DFT results

1. LiSrCuCl5F (#1): r2SCAN energy of formation -1.81 eV/atom
2. MoC (molybdenum monocarbide) (#63), at 4 GPa: HSE12 density of states within about 0.2 eV of the Fermi level 0.345 states/eV per atom, mean Fermi velocity 7.953 10⁵ m/s
3. KPdO6Br (#149): r2SCAN volume 14.6 Å³/atom
4. Sr2AsPS6 (#146): mBEEF (remark: doubtful: it includes the strain energy of another functional's geometry) energy of formation -1.09 eV/atom